Simulation summary

## CrB-type NbB (space group Cmcm)
r2SCAN meta-GGA results
remark: not checked against measurements
SF, summed over both spins: 21.4 Å⁻²
⟨vF⟩: 7.02 ×10⁵ m/s
N(EF): 0.228 states/(eV atom)

## LiIrIn2 intermetallic (space group Fm-3m, cubic)
r2SCAN + SOC results
remark: not checked against measurements
SF, summed over both spins: 30.1 Å⁻²
⟨vF⟩: 9.18 ×10⁵ m/s
N(EF): 0.362 states/(eV atom)

## Al5Mo (space group R-3c)
RPBE results
remark: not checked against measurements
SF, summed over both spins: 13.9 Å⁻²
⟨vF⟩: 6.48 ×10⁵ m/s
N(EF): 0.254 states/(eV atom)

## delta′-Al3Li (space group Pm-3m)
LAK results
remark: not checked against measurements
SF, summed over both spins: 36.7 Å⁻²
⟨vF⟩: 13.2 ×10⁵ m/s
N(EF): 0.288 states/(eV atom)

## Mn5Si3-type Ti5Si3
r2SCAN + SOC results
remark: not checked against measurements
SF, summed over both spins: 13.8 Å⁻²
⟨vF⟩: 2.94 ×10⁵ m/s
N(EF): 0.468 states/(eV atom)

## AlB2-type NbB2 (space group P6/mmm, hexagonal)
HSE06 hybrid DFT results
remark: not checked against measurements
SF, summed over both spins: 50.7 Å⁻²
⟨vF⟩: 10.3 ×10⁵ m/s
N(EF): 0.295 states/(eV atom)

## lutetium osmium silicide LuOs2Si2 (space group I4/mmm, tetragonal)
HSE06 hybrid DFT results
remark: not checked against measurements
SF, summed over both spins: 23.8 Å⁻²
⟨vF⟩: 5.91 ×10⁵ m/s
N(EF): 0.466 states/(eV atom)

## hexagonal close-packed Zn
LAK results
remark: not checked against measurements
SF, summed over both spins: 31.2 Å⁻²
⟨vF⟩: 16.2 ×10⁵ m/s
N(EF): 0.183 states/(eV atom)

## CaZn5 intermetallic (space group P6/mmm, hexagonal)
RPBE results
remark: not checked against measurements
SF, summed over both spins: 25.2 Å⁻²
⟨vF⟩: 9.15 ×10⁵ m/s
N(EF): 0.359 states/(eV atom)

## Ta2AlC MAX phase (space group P63/mmc)
TASK results
remark: not checked against measurements
SF, summed over both spins: 21.8 Å⁻²
⟨vF⟩: 7.66 ×10⁵ m/s
N(EF): 0.288 states/(eV atom)

## vanadium boride V3B4 (space group Immm, orthorhombic)
TASK results
remark: not checked against measurements
SF, summed over both spins: 32.4 Å⁻²
⟨vF⟩: 4.91 ×10⁵ m/s
N(EF): 0.364 states/(eV atom)

## rhodium boride RhB (space group P63/mmc, hexagonal)
DFT (PBEsol) results
remark: not checked against measurements
SF, summed over both spins: 17.3 Å⁻²
⟨vF⟩: 8.36 ×10⁵ m/s
N(EF): 0.135 states/(eV atom)

## B2 OsAl
HSE06 hybrid DFT results
remark: not checked against measurements
SF, summed over both spins: 54.4 Å⁻²
⟨vF⟩: 9.38 ×10⁵ m/s
N(EF): 0.557 states/(eV atom)

## Au2ScAl (space group Fm-3m)
LAK results
remark: not checked against measurements; the lattice has imaginary phonons at 295 K in one or more functionals
SF, summed over both spins: 28.9 Å⁻²
⟨vF⟩: 8.45 ×10⁵ m/s
N(EF): 0.438 states/(eV atom)

## LaPt intermetallic (space group Cmcm, orthorhombic)
r2SCAN + SOC results
remark: not checked against measurements
SF, summed over both spins: 24.7 Å⁻²
⟨vF⟩: 6.01 ×10⁵ m/s
N(EF): 0.712 states/(eV atom)

## Os (space group P63/mmc)
r2SCAN meta-GGA results
remark: not checked against measurements
SF, summed over both spins: 54.6 Å⁻²
⟨vF⟩: 8.47 ×10⁵ m/s
N(EF): 0.572 states/(eV atom)

## LaOs2Si2 (space group I4/mmm)
LAK results
remark: not checked against measurements
SF, summed over both spins: 19.2 Å⁻²
⟨vF⟩: 5.88 ×10⁵ m/s
N(EF): 0.416 states/(eV atom)

## zirconium silicide Zr2Si (space group I4/mcm, tetragonal)
r2SCAN + SOC results
remark: not checked against measurements
SF, summed over both spins: 15.8 Å⁻²
⟨vF⟩: 4.96 ×10⁵ m/s
N(EF): 0.438 states/(eV atom)

## ZrIr (space group Cmcm)
r2SCAN + SOC results
remark: not checked against measurements
SF, summed over both spins: 16.8 Å⁻²
⟨vF⟩: 5.94 ×10⁵ m/s
N(EF): 0.352 states/(eV atom)

## LiBi intermetallic (space group P4/mmm, tetragonal)
LAK results
remark: not checked against measurements
SF, summed over both spins: 30.5 Å⁻²
⟨vF⟩: 15.9 ×10⁵ m/s
N(EF): 0.303 states/(eV atom)

## hcp Ti
r2SCAN + SOC results
remark: not checked against measurements; the lattice has imaginary phonons at 295 K in one or more functionals
SF, summed over both spins: 25.6 Å⁻²
⟨vF⟩: 3.73 ×10⁵ m/s
N(EF): 0.793 states/(eV atom)

## lutetium palladium silicide LuPd2Si2 (space group I4/mmm, tetragonal)
r2SCAN + SOC results
remark: not checked against measurements
SF, summed over both spins: 27.5 Å⁻²
⟨vF⟩: 7.02 ×10⁵ m/s
N(EF): 0.416 states/(eV atom)

## cubic Laves phase Al2Ca
r2SCAN + SOC results
remark: not checked against measurements
SF, summed over both spins: 26.1 Å⁻²
⟨vF⟩: 8.65 ×10⁵ m/s
N(EF): 0.408 states/(eV atom)

## lanthanum nickel silicide LaNi2Si (space group R-3m, rhombohedral)
DFT (PBEsol) results
remark: not checked against measurements
SF, summed over both spins: 28.3 Å⁻²
⟨vF⟩: 5.49 ×10⁵ m/s
N(EF): 0.675 states/(eV atom)

## Pt2Mo-type VNi2 (space group Immm, orthorhombic)
r2SCAN + SOC results
remark: not checked against measurements
SF, summed over both spins: 44.7 Å⁻²
⟨vF⟩: 4.09 ×10⁵ m/s
N(EF): 0.824 states/(eV atom)

## Ta3B2 (space group P4/mbm)
HSE06 hybrid DFT results
remark: not checked against measurements
SF, summed over both spins: 19.5 Å⁻²
⟨vF⟩: 7.93 ×10⁵ m/s
N(EF): 0.210 states/(eV atom)

## L10 CuAu (space group P4/mmm)
LAK results
remark: not checked against measurements; the lattice has imaginary phonons at 295 K in one or more functionals
SF, summed over both spins: 38.9 Å⁻²
⟨vF⟩: 13.0 ×10⁵ m/s
N(EF): 0.272 states/(eV atom)

## Cu2HfIn intermetallic (space group Fm-3m, cubic)
LAK results
remark: not checked against measurements
SF, summed over both spins: 24.2 Å⁻²
⟨vF⟩: 8.18 ×10⁵ m/s
N(EF): 0.293 states/(eV atom)

## Pt7Cu intermetallic (space group Fm-3m, cubic)
r2SCAN + SOC results
remark: not checked against measurements
SF, summed over both spins: 51.9 Å⁻²
⟨vF⟩: 4.66 ×10⁵ m/s
N(EF): 1.20 states/(eV atom)

## β-LiAl
HSE06 hybrid DFT results
remark: not checked against measurements
SF, summed over both spins: 5.92 Å⁻²
⟨vF⟩: 5.55 ×10⁵ m/s
N(EF): 0.144 states/(eV atom)

## ReBe2 intermetallic (space group P63/mmc, hexagonal)
TASK results
remark: not checked against measurements
SF, summed over both spins: 32.1 Å⁻²
⟨vF⟩: 6.79 ×10⁵ m/s
N(EF): 0.316 states/(eV atom)

## Heusler Ni2ScAl
DFT (PBEsol) results
remark: not checked against measurements
SF, summed over both spins: 34.5 Å⁻²
⟨vF⟩: 5.23 ×10⁵ m/s
N(EF): 0.555 states/(eV atom)